First-principles data

DFT-PBE run on PtNiGe2 in No. 11, (010) slab, 5.4 Å thin film finished: density of states N(E) averaged over approximately E_F ± 0.2 eV = 0.525 states/eV per atom
PBE+D3 run on In2AlSb3 in No. 119, (100) slab, 4.5 Å thin film finished: ionization energy = 4.82 eV
DFT-PBE run on anti-Th3P4-type La4Sb3 finished: cell parameter a = 9.711 Å; vs measured: a = 9.63 Å
rVV10 run on ZrMoTe4 in P21/m, neutral Te vacancy (site 1 of 4), 24-atom cell finished: density of states N(E) averaged over approximately E_F ± 0.4 eV = 0.541 states/eV per atom
DFT (LDA) run on rhombohedral Sb2Se3 in R-3m, sheet, 2 layers finished: calculated energy gap = 0.22 eV; vs measured: bulk Sb2Se3 (orthorhombic, Pnma): band gap 1.2 eV
DFT-r2SCAN run on rock-salt SiC finished: calculated energy gap = 0.00 eV; vs measured: SiC (hexagonal, c = 1.5117 nm, P63mc): band gap 2.86 eV (300 K)
HSEsol run on Sb2Se2Te in No. 166 finished: calculated energy gap = 0.35 eV
PBE+D3 run on alpha-Ga2O3 finished: calculated energy gap = 2.68 eV; vs measured: band gap 5.1 eV (α, corundum)